DFT results

1. HCOOH* → COOH* + H* step on an Ru(0001) slab with 3.1 Me-amd per nm² already adsorbed, 1.59 nm² cell, Me-amd: N,N'-dimethylacetamidinate: RPBE//rev-vdW-DF2 (remark: any barrier to entering the layer is left out) energy of the activated complex relative to the reactant in the gas phase 1.37 eV
2. surface reaction N$_{2}$H$_{4}$* → NH$_{2}$NH* + H* on the (110) face of molybdenum with 1.1 preadsorbed C6H5CH3 per nm², surface cell area 1.75 nm²: optB88-vdW//rev-vdW-DF2 (remark: the same calculation in rev-vdW-DF2 missed its lab check on clean surfaces' barriers; any barrier to entering the layer is left out) energy of the activated complex relative to the reactant in the gas phase -0.97 eV
3. reaction Ir(MeCp)(cod)* → Ir(cyclo[C(CH2)CHCHCHCH])(cod)* + H* on Ir(211) precovered with 7.7 CO per nm², 1.82 nm² cell, cod: 1,5-cyclooctadiene: optB88-vdW//rev-vdW-DF2 (remark: the same calculation in rev-vdW-DF2 missed its lab check on clean surfaces' barriers; any barrier to entering the layer is left out) energy of the activated complex relative to the reactant in the gas phase -0.90 eV
4. reaction Rh(EtCp)(chd)* → Rh(EtCp)* + chd* on Rh(111) precovered with 7.6 O per nm², 1.57 nm² cell, chd: 1,3-cyclohexadiene: r2SCAN+rVV10//rev-vdW-DF2 (remark: the same calculation in rev-vdW-DF2 missed its lab check on clean surfaces' barriers; the layer has a lower arrangement that the search missed; counts from the reactant's rearranged layer; the top may be too high, as its layer is in a higher form than the reactant's; the search may have missed a lower arrangement of the layer; any barrier to entering the layer is left out; DFT didn't follow the whole path; the slab's lower magnetic state isn't used) energy of the activated complex relative to the reactant in the gas phase -0.68 eV
5. the reaction Si2H6* → SiH3SiH2* + H* on Si-terminated PtSi(011) (axes b < a < c) precovered with 3.8 CH3 per nm², 1.58 nm² cell: optB88-vdW//rev-vdW-DF2 (remark: the same calculation in rev-vdW-DF2 missed its lab check on clean surfaces' barriers; any barrier to entering the layer is left out) energy of the activated complex relative to the reactant in the gas phase -0.19 eV